Simulation summary

monoclinic Ta8Ag7NaO24 (space group Pm, no. 6) by r2SCAN => atomic volume 12 Å³/atom
rhombohedral Ti2BiNaO6 (space group R3, no. 146) by r2SCANh => calculated band gap 3.9 eV [lab value: Na0.5Bi0.5TiO3 (alloy, R3c): optical gap 3.03 eV (ceramic, direct-gap Tauc extrapolation, UV-visible Tauc plot)]
AgTe3 (space group Im-3m), (100) surface by r2SCAN+rVV10 => vacuum work function 4.6 eV
trigonal GaInHf2Sc2N2 (space group P3m1, no. 156) by r2SCAN => r2SCAN electron-phonon resistivity at 300 K in the lowest-resistivity direction 11.42 μΩ cm, ratio of the largest to the smallest principal resistivity calculated with r2SCAN 31.99, phonon-limited resistivity at 77 K from the Ziman formula (r2SCAN) 2.37 μΩ cm, temperature coefficient of the phonon-limited resistivity at 300 K in r2SCAN 0.395 % per K, Drude mean free time of electrons at 300 K from the r2SCAN functional 18.9 fs, plasma energy ħω_p (r2SCAN) 3.91 eV
RaPo (space group Pm-3m) by PBEsol => atomic volume 41 Å³/atom
cubic Na3P (space group P213, no. 198), spin polarization neglected by r2SCAN => crystal density 1.97 g/cm^3 [lab value: Na3P (Na3As type, P63/mmc): density 1.74 g/cm³ (298 K)]
orthorhombic ScGe (space group Cmcm, no. 63) by r2SCAN with the coupling to phonons => Sommerfeld coefficient γ (r2SCAN, SOC-corrected where applicable) 2.81 mJ/(mol K²)
(111) tetragonal Zn3Ag surface (space group P-4m2, no. 115) by r2SCAN => surface energy 1.0 J m-2
orthorhombic TcReB4 (space group Pmm2, no. 25) by r2SCAN => modulus of elasticity in shear 251 GPa, Young's modulus of elasticity 599 GPa
rhombohedral Mo5P4Te2 (space group R3m, no. 160), spin-orbit: if heavy by the bands' velocities (r2SCAN, with PBEsol's spin-orbit correction) => Drude plasma energy at the r2SCAN level, with any correction for the spin-orbit interaction 3.09 eV
rhombohedral ScBe2SbO6 (space group R-3, no. 148) by r2SCAN => E_f -2.7 eV per atom
(110) triclinic NbScCa2Si2O10 surface (space group P-1, no. 2) by r2SCAN => valence band maximum below the vacuum level 6.7 eV